First-principles data

crystal, symmetry, method, cell volume per atom [Å³/atom]
In4NP2Sb, P-4m2, SevenNet-l3i5 (machine-learned potential), 25.3
rhombohedral Mg₃Au₃Ge, "R-3m, rhombohedral", hybrid DFT (HSE06), 19.6